Calculated properties

Within r²SCAN, SrCu2Ga3 (P6/mmm) is found to have a shear modulus of 50 GPa and a Young's modulus of 124 GPa.

Within r²SCAN, Ni5Ga6 (Immm) is found to have a shear modulus of 62 GPa and a Young's modulus of 163 GPa.